Crystal  Symmetry  Case  Method  Result
CuCd3  P63/mmc  face: (0 0 1)  a learned potential, on slabs that it relaxed and DFT didn't  area-weighted surface energy of the Wulff shape (MLIP-relaxed slabs, no DFT relaxation) 0.96 J m⁻²; relative area of the predominant {hkl} family on the equilibrium crystal shape (ECS), from MLIP-optimized slabs without DFT reoptimization 30 %; flatness of the Wulff polyhedron based on surface slabs relaxed only with a machine-learned force field 1; elongation of the Wulff polyhedron based on surface slabs relaxed by a machine-learned force field instead of DFT 1.12; ECS sphericity from MLFF-relaxed slabs without DFT relaxation 0.96; area fraction of {001} facets in the Wulff shape (MLIP-relaxed slabs, no DFT relaxation) 7 %
BaYF5  C2/c  -  a learned potential, on slabs that it relaxed and DFT didn't  area-weighted surface energy of the Wulff shape (MLIP-relaxed slabs, no DFT relaxation) 0.62 J m⁻²; relative area of the predominant {hkl} family on the equilibrium crystal shape (ECS), from MLIP-optimized slabs without DFT reoptimization 23 %; flatness of the Wulff polyhedron based on surface slabs relaxed only with a machine-learned force field 1.14; elongation of the Wulff polyhedron based on surface slabs relaxed by a machine-learned force field instead of DFT 1.17; ECS sphericity from MLFF-relaxed slabs without DFT relaxation 0.92
PrNi2P2  I4/mmm  -  a learned potential, on slabs that it relaxed and DFT didn't  area-weighted surface energy of the Wulff shape (MLIP-relaxed slabs, no DFT relaxation) 1.44 J m⁻²; relative area of the predominant {hkl} family on the equilibrium crystal shape (ECS), from MLIP-optimized slabs without DFT reoptimization 56 %; flatness of the Wulff polyhedron based on surface slabs relaxed only with a machine-learned force field 1.34; elongation of the Wulff polyhedron based on surface slabs relaxed by a machine-learned force field instead of DFT 1; ECS sphericity from MLFF-relaxed slabs without DFT relaxation 0.92
K2CuF4  Cmce  -  a learned potential, on slabs that it relaxed and DFT didn't  area-weighted surface energy of the Wulff shape (MLIP-relaxed slabs, no DFT relaxation) 0.32 J m⁻²; relative area of the predominant {hkl} family on the equilibrium crystal shape (ECS), from MLIP-optimized slabs without DFT reoptimization 39 %; flatness of the Wulff polyhedron based on surface slabs relaxed only with a machine-learned force field 1.25; elongation of the Wulff polyhedron based on surface slabs relaxed by a machine-learned force field instead of DFT 1; ECS sphericity from MLFF-relaxed slabs without DFT relaxation 0.84
Tl2EuTe2  P-3m1  face: (0 0 1)  a learned potential, on slabs that it relaxed and DFT didn't  area-weighted surface energy of the Wulff shape (MLIP-relaxed slabs, no DFT relaxation) 0.26 J m⁻²; relative area of the predominant {hkl} family on the equilibrium crystal shape (ECS), from MLIP-optimized slabs without DFT reoptimization 44 %; flatness of the Wulff polyhedron based on surface slabs relaxed only with a machine-learned force field 2.2; elongation of the Wulff polyhedron based on surface slabs relaxed by a machine-learned force field instead of DFT 1; ECS sphericity from MLFF-relaxed slabs without DFT relaxation 0.80; area fraction of {001} facets in the Wulff shape (MLIP-relaxed slabs, no DFT relaxation) 44 %
Ca2MnIrSi2  P-4m2  -  a learned potential, on slabs that it relaxed and DFT didn't  area-weighted surface energy of the Wulff shape (MLIP-relaxed slabs, no DFT relaxation) 0.98 J m⁻²; relative area of the predominant {hkl} family on the equilibrium crystal shape (ECS), from MLIP-optimized slabs without DFT reoptimization 44 %; flatness of the Wulff polyhedron based on surface slabs relaxed only with a machine-learned force field 2.03; elongation of the Wulff polyhedron based on surface slabs relaxed by a machine-learned force field instead of DFT 1; ECS sphericity from MLFF-relaxed slabs without DFT relaxation 0.86
Sc2HCl  P3m1  face: (0 0 1)  a learned potential, on slabs that it relaxed and DFT didn't  area-weighted surface energy of the Wulff shape (MLIP-relaxed slabs, no DFT relaxation) 0.58 J m⁻²; relative area of the predominant {hkl} family on the equilibrium crystal shape (ECS), from MLIP-optimized slabs without DFT reoptimization 55 %; flatness of the Wulff polyhedron based on surface slabs relaxed only with a machine-learned force field 3.33; elongation of the Wulff polyhedron based on surface slabs relaxed by a machine-learned force field instead of DFT 1; ECS sphericity from MLFF-relaxed slabs without DFT relaxation 0.75; area fraction of {001} facets in the Wulff shape (MLIP-relaxed slabs, no DFT relaxation) 55 %
NdCuO2  R-3m  -  a learned potential, on slabs that it relaxed and DFT didn't  area-weighted surface energy of the Wulff shape (MLIP-relaxed slabs, no DFT relaxation) 0.82 J m⁻²; relative area of the predominant {hkl} family on the equilibrium crystal shape (ECS), from MLIP-optimized slabs without DFT reoptimization 84 %; flatness of the Wulff polyhedron based on surface slabs relaxed only with a machine-learned force field 1; elongation of the Wulff polyhedron based on surface slabs relaxed by a machine-learned force field instead of DFT 1.51; ECS sphericity from MLFF-relaxed slabs without DFT relaxation 0.84
Hg2Ti5N4  P-3m1  -  a learned potential, on slabs that it relaxed and DFT didn't  area-weighted surface energy of the Wulff shape (MLIP-relaxed slabs, no DFT relaxation) 1.46 J m⁻²; relative area of the predominant {hkl} family on the equilibrium crystal shape (ECS), from MLIP-optimized slabs without DFT reoptimization 65 %; flatness of the Wulff polyhedron based on surface slabs relaxed only with a machine-learned force field 1.5; elongation of the Wulff polyhedron based on surface slabs relaxed by a machine-learned force field instead of DFT 1; ECS sphericity from MLFF-relaxed slabs without DFT relaxation 0.83
layered perovskite K2MgF4  -  -  a learned potential, on slabs that it relaxed and DFT didn't  area-weighted surface energy of the Wulff shape (MLIP-relaxed slabs, no DFT relaxation) 0.40 J m⁻²; relative area of the predominant {hkl} family on the equilibrium crystal shape (ECS), from MLIP-optimized slabs without DFT reoptimization 51 %; flatness of the Wulff polyhedron based on surface slabs relaxed only with a machine-learned force field 1.89; elongation of the Wulff polyhedron based on surface slabs relaxed by a machine-learned force field instead of DFT 1; ECS sphericity from MLFF-relaxed slabs without DFT relaxation 0.80